monoclinic CSi7 in Cm, #8, (010) facet, 5.4 Å thin film by PW91 → work function 4.9 eV
WMo3S8 in Pmm2, neutral Mo vacancy (site 2 of 3), 24-atom cell by PBE+D3(BJ) → mean outward shift of the defect site's first shell of neighbours -0.016 Å, largest shift of a host atom 0.029 Å